An atomically thin sheet of yellow thallium iodide (1L nanosheet) was studied in rev-vdW-DF2, where its E_form equals -0.75 eV atom⁻¹.